First-principles data

Within r²SCAN, triclinic Zr₂VCo₂Cu (P1) is found to have a ρ_calc of 7.914 g/cm3, an avg. NN distance rNN of 2.535 Å, a unit-cell parameter a of 4.944 Å, a length of lattice vector b of 5.068 Å and a lattice constant c of 6.963 Å. Within GGA-PBEsol, rhombohedral Pd₃Au₂Sn₃ (R-3m) is found to have a ρ_calc of 12.19 g/cm3, an avg. NN distance rNN of 2.810 Å, a unit-cell parameter a of 6.248 Å, a lattice constant c of 12.93 Å and an average distance from the Au site to its 6 nearest neighbors of 2.810 Å. α-oxygen (C2/m) (starting from the C2/c structure) was studied in rVV10, where its ρ_calc equals 1.574 g/cm3, its cell angle beta (conventional cell) equals 113.2 ° and its shortest interatomic distance involving O equals 1.228 Å. When O (C2/m) is measured, the density is 1538 kg/m³ (α). Within r²SCAN, orthorhombic Hg₆S₅Se (C222) is found to have a ρ_calc of 7.505 g/cm3, an avg. NN distance rNN of 2.574 Å, a unit-cell parameter a of 5.973 Å, a length of lattice vector b of 17.89 Å, a lattice constant c of 5.973 Å and an average distance from the Hg site to its 4 nearest neighbors of 2.586 Å. tetragonal Zr₄WMn₅ (P4/mmm) was studied in GGA-PBEsol, where its ρ_calc equals 9.128 g/cm3, its avg. NN distance rNN equals 2.666 Å, its unit-cell parameter a equals 3.089 Å, its lattice constant c equals 15.70 Å and its average distance from the Zr site to its 8 nearest neighbors equals 2.715 Å. Within r²SCAN, BaSrPd2Rh4In8 (P2/m) is found to have a ρ_calc of 8.200 g/cm3, an avg. NN distance rNN of 2.837 Å, a unit-cell parameter a of 7.881 Å, a length of lattice vector b of 4.503 Å, a lattice constant c of 10.45 Å and a cell angle beta (conventional cell) of 105.1 °. Within r²SCAN, orthorhombic titanium (Cccm) is found to have a ρ_calc of 4.623 g/cm3, an avg. NN distance rNN of 2.782 Å, a unit-cell parameter a of 2.895 Å, a length of lattice vector b of 4.985 Å, a lattice constant c of 14.29 Å and an average distance from the Ti site to its 10 nearest neighbors of 2.846 Å. Experiment gives Ti (phase not stated) a density of 4.51 g/cm³ (one of several solid forms). Within r²SCAN, Tl2SnF6 (Fm-3m) is found to have a ρ_calc of 6.575 g/cm3, an avg. NN distance rNN of 2.222 Å, a unit-cell parameter a of 8.654 Å and a F-site bond distance averaged over the first neighbor shell of 1.981 Å. Within r²SCAN, tetragonal NbPd₄Au₃ (I4/mmm) is found to have a ρ_calc of 14.24 g/cm3, an avg. NN distance rNN of 2.783 Å, a unit-cell parameter a of 4.043 Å, a lattice constant c of 15.83 Å and an average distance from the Nb site to its 12 nearest neighbors of 2.793 Å. orthorhombic SrPd₂In (Pmma) was studied in r²SCAN, where its ρ_calc equals 7.551 g/cm3, its avg. NN distance rNN equals 2.802 Å, its unit-cell parameter a equals 5.658 Å, its length of lattice vector b equals 4.464 Å, its lattice constant c equals 7.232 Å and its shortest interatomic distance involving Pd equals 2.683 Å. monoclinic Mo₂Ge₃ (C2/m) was studied in r²SCAN, where its ρ_calc equals 8.876 g/cm3, its avg. NN distance rNN equals 2.631 Å, its unit-cell parameter a equals 8.668 Å, its length of lattice vector b equals 3.234 Å, its lattice constant c equals 6.584 Å and its cell angle beta (conventional cell) equals 123.8 °. monoclinic Au₂CdSiS₂Se₂ (C2) was studied in HSE, where its ρ_calc equals 6.500 g/cm3, its avg. NN distance rNN equals 2.311 Å, its unit-cell parameter a equals 12.84 Å, its length of lattice vector b equals 5.424 Å, its lattice constant c equals 5.934 Å and its cell angle beta (conventional cell) equals 110.7 °. monoclinic Zr₁₀PdPt (C2/m) was studied in r²SCAN, where its ρ_calc equals 7.866 g/cm3, its avg. NN distance rNN equals 2.930 Å, its unit-cell parameter a equals 9.694 Å, its length of lattice vector b equals 7.040 Å, its lattice constant c equals 7.888 Å and its cell angle beta (conventional cell) equals 107.9 °. Y2Cu2Al (Cmmm) was studied in r²SCAN, where its ρ_calc equals 5.450 g/cm3, its avg. NN distance rNN equals 2.704 Å, its unit-cell parameter a equals 4.138 Å, its length of lattice vector b equals 13.60 Å, its lattice constant c equals 3.594 Å and its average distance from the Al site to its 2 nearest neighbors equals 2.682 Å. Within GGA-PBEsol, MoRhCo (P21/m) is found to have a ρ_calc of 11.09 g/cm3, an avg. NN distance rNN of 2.533 Å, a unit-cell parameter a of 4.564 Å, a length of lattice vector b of 4.173 Å, a lattice constant c of 4.624 Å and a cell angle beta (conventional cell) of 118.8 °. orthorhombic CuCo (Pmma) was studied in GGA-PBEsol, where its ρ_calc equals 9.319 g/cm3, its avg. NN distance rNN equals 2.406 Å, its unit-cell parameter a equals 4.077 Å, its length of lattice vector b equals 2.423 Å, its lattice constant c equals 4.418 Å and its average distance from the Co site to its 12 nearest neighbors equals 2.490 Å. PbSnTe2 (P-1) (P-1 order) was studied in r²SCAN, where its ρ_calc equals 7.175 g/cm3, its avg. NN distance rNN equals 3.202 Å, its unit-cell parameter a equals 7.905 Å, its length of lattice vector b equals 9.130 Å and its lattice constant c equals 9.135 Å. Within r²SCAN, monoclinic Pb₂Sn₃O₈ (C2/m) is found to have a ρ_calc of 7.310 g/cm3, an avg. NN distance rNN of 2.113 Å, a unit-cell parameter a of 12.52 Å, a length of lattice vector b of 6.362 Å, a lattice constant c of 5.454 Å and a cell angle beta (conventional cell) of 110.0 °. rhombohedral Co₂Ru₂Ni₃ (R3m) was studied in GGA-PBEsol, where its ρ_calc equals 10.27 g/cm3, its avg. NN distance rNN equals 2.478 Å, its unit-cell parameter a equals 2.556 Å, its lattice constant c equals 42.56 Å and its average distance from the Ru site to its 12 nearest neighbors equals 2.574 Å. Within r²SCAN, monoclinic KAlSeTe (P2₁) is found to have a ρ_calc of 3.508 g/cm3, an avg. NN distance rNN of 2.669 Å, a unit-cell parameter a of 7.461 Å, a length of lattice vector b of 7.379 Å, a lattice constant c of 9.392 Å and a cell angle beta (conventional cell) of 93.33 °. hexagonal NaTaO₂ (P6₃/mmc) was studied in GGA-PBEsol, where its ρ_calc equals 9.047 g/cm3, its avg. NN distance rNN equals 2.187 Å, its unit-cell parameter a equals 2.937 Å, its lattice constant c equals 11.60 Å and its average distance from the Na site to its 6 nearest neighbors equals 2.325 Å. monoclinic Ta₂Hf₃CrN₆ (C2/m) was studied in r²SCAN, where its ρ_calc equals 13.02 g/cm3, its avg. NN distance rNN equals 2.174 Å, its unit-cell parameter a equals 15.39 Å, its length of lattice vector b equals 3.023 Å, its lattice constant c equals 5.663 Å and its cell angle beta (conventional cell) equals 90.22 °. Within r2SCAN+D3(BJ), monoclinic Ge₆H₁₄O₅ (C2) (pressure: 3 GPa) is found to have a ρ_calc of 3.379 g/cm3, an avg. NN distance rNN of 1.282 Å and a Ge-site bond distance averaged over the first neighbor shell of 1.521 Å. orthorhombic Hf₄C₃Se (Cmmm) was studied in r²SCAN, where its ρ_calc equals 12.16 g/cm3, its avg. NN distance rNN equals 2.338 Å, its unit-cell parameter a equals 6.935 Å, its length of lattice vector b equals 9.682 Å, its lattice constant c equals 3.372 Å and its average distance from the Se site to its 6 nearest neighbors equals 2.589 Å. CaSe2 (Pnnm) was studied in HSE, where its ρ_calc equals 3.739 g/cm3, its avg. NN distance rNN equals 2.567 Å, its unit-cell parameter a equals 5.524 Å, its length of lattice vector b equals 7.075 Å, its lattice constant c equals 4.500 Å and its average distance from the Ca site to its 6 nearest neighbors equals 2.980 Å. cubic methane (I-43m) (pressure: 1 GPa) was studied in HSE06+D3 (remark: doubtful: the pseudopotential, basis or grid may have caused an error), where its ρ_calc equals 0.666 g/cm3. tetragonal Fe₄CoPt₃ (P4/mmm) was studied in GGA-PBEsol, where its ρ_calc equals 14.04 g/cm3, its avg. NN distance rNN equals 2.568 Å, its unit-cell parameter a equals 2.697 Å, its lattice constant c equals 14.10 Å and its average distance from the Pt site to its 12 nearest neighbors equals 2.670 Å. Within GGA-PBEsol, ScPS2Se2 (P1) is found to have a ρ_calc of 3.460 g/cm3, an avg. NN distance rNN of 2.175 Å, a unit-cell parameter a of 5.486 Å, a length of lattice vector b of 5.490 Å, a lattice constant c of 6.068 Å and an average distance from the Sc site to its 4 nearest neighbors of 2.603 Å. Within r²SCAN, rhombohedral In₃Al₂N₂Sb₃ (R3m) is found to have a ρ_calc of 5.411 g/cm3, an avg. NN distance rNN of 2.356 Å, a unit-cell parameter a of 4.069 Å, a lattice constant c of 50.84 Å and an average distance from the N site to its 4 nearest neighbors of 2.305 Å. rhombohedral RbRhS₂ (R-3m) was studied in GGA-PBEsol, where its ρ_calc equals 5.140 g/cm3, its avg. NN distance rNN equals 2.592 Å, its unit-cell parameter a equals 3.697 Å, its lattice constant c equals 20.67 Å and its average distance from the Rb site to its 6 nearest neighbors equals 3.182 Å. trigonal Mn₂FePt₉ (P-3m1) was studied in r²SCAN, where its ρ_calc equals 17.89 g/cm3, its avg. NN distance rNN equals 2.749 Å, its unit-cell parameter a equals 5.518 Å, its lattice constant c equals 6.765 Å and its average distance from the Pt site to its 12 nearest neighbors equals 2.760 Å. LaFeSn2 (Cmcm) was studied in r²SCAN, where its ρ_calc equals 7.152 g/cm3, its avg. NN distance rNN equals 2.769 Å, its unit-cell parameter a equals 4.718 Å, its length of lattice vector b equals 17.72 Å, its lattice constant c equals 4.801 Å and its average distance from the Fe site to its 5 nearest neighbors equals 2.590 Å.